DFT results

GGA-PBEsol gives B2 VMn a bulk modulus of 266 GPa.